Computed values

crystal; case; functional; remark; minimum Ag-Ru distance from the solute [angstrom]; minimum Ag-Ti distance from the solute [angstrom]; Hirshfeld-projected local moment on the Ag impurity atom [Bohr magnetons]; V_Voronoi of the Ag solute [Å³]
Ag-doped coincidence interface between Ru(0001) and Ti(0001); lowest-energy site, 1 solute per 1.01 nm², 16:13 coincidence of surface cells, 13.9° rotation, Ti strained 2.2% and 2.2%; r2SCAN meta-GGA; "an idealized interface, with no sites tried inside the Ti; a lower structure may exist"; 2.73; 2.76; 0.00; 14.8